Task: estimate the r2SCAN result for the monoclinic Au2Ni4Si7 (001) surface [C2/m, no. 12] (Si termination above Au).
Answer: work function Φ 4.89 eV

Q: What does r2SCAN give for the monoclinic MoTa7 (001) surface [C2/m, no. 12] (Mo termination above Ta)?
A: The work function Φ is 3.77 eV.

Q: What does r2SCAN with HSE06 band edges give for antisite Na on the Ga sublattice in beta-sodium metagallate?
A: The unpaired-electron count n_unp at a net charge of -1 is 1 and the unpaired-electron count n_unp at a net charge of -2 is 0.00.

Task: estimate the HSE06 result for a C–Sn defect pair (C_i–Sn_C) in cubic diamond (carbon) (remark: Sn_C–C_i(0) may not be converged; another spin is within 0.1 eV).
Answer: μ_spin(q = 0) 0 μB

Task: estimate the r2SCAN+rVV10 result for the (100) surface of SiTe2 [Ibam] (ending in Te over Si).
Answer: Δz of surface Te (positive away from the slab center) 0.03 Å

Q: What does HSE06 give for a Sn-for-Bi substitution in hexagonal BiAgCa [P6_3mc, no. 186]?
A: The (0/1-) acceptor level above the valence band is 0.00 eV and the (0/1-) acceptor level below the conduction band is 0.13 eV.

Q: What does HSE06 give for In on Si's site next to Pt on Si's site in diamond cubic Si [Fd-3m]?
A: The μ_spin(q = +1) is 0 μB, the μ_spin(q = 0) is 1 μB and the μ_spin(q = -1) is 0 μB.

Task: estimate the r2SCAN result for the triclinic Mo2Sr5N7 (010) surface [P-1, no. 2] (Sr termination above N and N).
Answer: surface energy σ 0.91 J/m²

Task: estimate the r2SCAN with HSE06 band edges result for In on Zn's site in ZnInAlO4 [Cmcm] (in the growth that favours it most).
Answer: formation energy at the VBM for charge state +1 -2.12 eV and formation energy at the VBM for charge state 0 1.18 eV

Task: estimate the HSE06 result for the PbSb2O6-type strontium metaantimonate (0001) surface [P-31m, no. 162] (half a layer of Sr termination above 3 O, from the bulk band edges).
Answer: valence band maximum below the vacuum level 6.05 eV

Task: estimate the r2SCAN+rVV10 result for the orthorhombic Sn2BaS4 (100) surface [Pnma, no. 62] (Ba termination above 2 S, from the bulk band edges).
Answer: valence band maximum below the vacuum level 4.26 eV

Task: estimate the r2SCAN result for the monoclinic La3C3Cl2 (010) surface [P2_1/c, no. 14] (C termination above Cl).
Answer: Δz of surface C (positive away from the slab center) -0.39 Å